Computed values

ordered PbS0.5Te0.5(11-20) slab (P3m1), film thickness 6.5 Å by HSE06@PBE => electron affinity (EA) 3.96 eV
ZnGeN2(11-20) slab (R3m), film thickness 8.1 Å by HSE06 => electron affinity (EA) 4.91 eV
GeBiSbTe4 (R3m), two-dimensional crystal, 1 ML by GGA-PBE (remark: doubtful) => electron affinity (EA) 4.81 eV
NaBeAs(11-20) slab (P63/mmc), film thickness 3.8 Å by HSEsol => electron affinity (EA) 2.33 eV
lonsdaleite Si(11-20) slab, film thickness: 7.6 Å, termination: H by LAK => electron affinity (EA) 2.96 eV
MgZnNF(11-20) slab (P-6m2), film thickness 5.3 Å by HSEsol => electron affinity (EA) 2.89 eV
BiSbSeTe2 (C2/m), sheet, 1 layer by PBEsol+D3(BJ) => electron affinity (EA) 4.33 eV
PbSbO2Cl(100) slab (Cmcm), film thickness 5.7 Å by GGA-PBEsol => electron affinity (EA) 4.45 eV
Bi2Te2Se (R-3m), two-dimensional crystal, 2 ML by revPBE+D3 => electron affinity (EA) 4.51 eV
WMoS3Se (Cm), two-dimensional crystal, 2 ML by GGA-PBEsol (remark: doubtful) => electron affinity (EA) 4.60 eV
coccinite (HgI2), two-dimensional crystal, 2 ML by LDA => electron affinity (EA) 4.44 eV
CdInAlO4(11-20) slab (R3m), film thickness 8.3 Å by PBE+D3 => electron affinity (EA) 4.68 eV
Cr4O4Br3Cl, two-dimensional crystal by PBE+U (remark: doubtful) => electron affinity (EA) 4.69 eV
rock-salt RbBr(110) slab, film thickness 14.9 Å by r²SCAN+D4 => electron affinity (EA) 1.26 eV
carobbiite (KF), (001) surface plane, film thickness 5.3 Å by SCAN => electron affinity (EA) 0.41 eV
ordered Sn0.25Si0.25Ge0.5(11-20) slab (R3m), film thickness: 6.2 Å, termination: H by PBE+D3 => electron affinity (EA) 3.38 eV